Compound; Symmetry; System; Theory; Remark; Result
SrAg2InGa; Imm2; (010) surface, 6.7 Å film; r2SCAN meta-GGA; -; "nearest-neighbor distance averaged over all atoms 2.776 Å; z_max − z_min of the slab's atomic positions 4.985 Å; minimum atomic pair distance r_min 2.553 Å"
Sc2TiAs3 (scandium titanium arsenide); I4/mmm; (110)-oriented surface, 10.6 Å film; r2SCAN meta-GGA; -; "nearest-neighbor distance averaged over all atoms 2.609 Å; z_max − z_min of the slab's atomic positions 8.408 Å; minimum atomic pair distance r_min 2.452 Å"
InRhF6 (indium rhodium fluoride); C2/m; sheet, 3 layers; HSE06+D3; -; "nearest-neighbor distance averaged over all atoms 1.986 Å; thickness d from the bottommost to the topmost atom 11.06 Å; average interlayer spacing 4.265 Å"
trirutile Ta2VO6 (100) surface; -; 4.8 Å film; r2SCAN meta-GGA; not the ground state; "nearest-neighbor distance averaged over all atoms 1.886 Å; z_max − z_min of the slab's atomic positions 4.494 Å; minimum atomic pair distance r_min 1.805 Å"
In-Al compound In6Al7; R-3m; (10-11)-oriented surface, 4.8 Å film; DFT (PBEsol); -; "nearest-neighbor distance averaged over all atoms 2.890 Å; z_max − z_min of the slab's atomic positions 4.318 Å; minimum atomic pair distance r_min 2.731 Å"
Ta-Ag compound Ta8Ag; I4/mmm; (100)-oriented surface, 9.6 Å film; r2SCAN meta-GGA; -; "nearest-neighbor distance averaged over all atoms 2.764 Å; z_max − z_min of the slab's atomic positions 8.008 Å; minimum atomic pair distance r_min 2.661 Å"
HfAuN; Pmmn; (100) surface, 9.2 Å film; r2SCAN meta-GGA; -; "nearest-neighbor distance averaged over all atoms 2.288 Å; z_max − z_min of the slab's atomic positions 7.486 Å; minimum atomic pair distance r_min 2.004 Å"
Fe3As (iron arsenide); P6_3/mmc; (0001)-oriented surface, 8.4 Å film; r2SCAN meta-GGA; -; "nearest-neighbor distance averaged over all atoms 2.540 Å; z_max − z_min of the slab's atomic positions 6.737 Å; minimum atomic pair distance r_min 2.496 Å"
InAlSe2; R3m; (11-20) surface, 7.4 Å film; DFT (PBEsol); -; "nearest-neighbor distance averaged over all atoms 2.566 Å; z_max − z_min of the slab's atomic positions 6.838 Å; minimum atomic pair distance r_min 2.408 Å"
Nb-V-Sn compound Nb4VSn2; R-3m; (10-11)-oriented surface, 8.0 Å film; r2SCAN meta-GGA; -; "nearest-neighbor distance averaged over all atoms 2.724 Å; z_max − z_min of the slab's atomic positions 6.945 Å; minimum atomic pair distance r_min 2.615 Å"
Ti-Au-Zn compound TiAu2Zn2; Cmcm; (001)-oriented surface, 8.6 Å film; r2SCAN meta-GGA; -; "nearest-neighbor distance averaged over all atoms 2.655 Å; z_max − z_min of the slab's atomic positions 7.702 Å; minimum atomic pair distance r_min 2.588 Å"
In3Ga2Te5; I4/mmm; (110) surface, 6.1 Å film; r2SCAN meta-GGA; -; "nearest-neighbor distance averaged over all atoms 2.931 Å; z_max − z_min of the slab's atomic positions 3.472 Å; minimum atomic pair distance r_min 2.833 Å"